DFT results

When C20H16 in P-1, no. 2 is calculated with r2SCAN + spin-orbit coupling, the valence spin splitting is 0.00 meV, the valence spin splitting coefficient α is 0.00 eV Å, the conduction spin splitting is 0.00 meV and the conduction spin splitting coefficient α is 0.00 eV Å.
We ran r2SCAN + spin-orbit coupling on Tl4TeCl2 in I-42d, no. 122 and found that its valence spin splitting is 0.00 meV and its conduction spin splitting is 40 meV.
We ran r2SCAN + spin-orbit coupling on Ba3As14 in P21/c and found that its valence spin splitting is 0.00 meV, its valence spin splitting coefficient α is 0.00 eV Å, its conduction spin splitting is 0.00 meV and its conduction spin splitting coefficient α is 0.00 eV Å.
We ran r2SCAN + spin-orbit coupling on Na2MgGeBr6 in R3 and found that its valence spin splitting is 14 meV, its valence spin splitting coefficient α is 0.10 eV Å, its conduction spin splitting is 0.00 meV and its conduction spin splitting coefficient α is 0.06 eV Å.